formula	space group	case	theory	remark	result
IrCu2Al3	Cmmm	+3.6% biaxial strain in the (001) plane, other dimensions held	LDA	-	D(E) averaged from about 0.2 eV below to about 0.2 eV above EF 0.281 states/eV per atom; ΔE vs. the undeformed cell 35.06 meV/atom; average in-plane stress (tensile positive) 10.89 GPa
FeNi2TeO6	R3	-2% biaxial strain in the (0001) plane	PBE	not the ground state	strain component in the direction normal to (0001) 2.079 %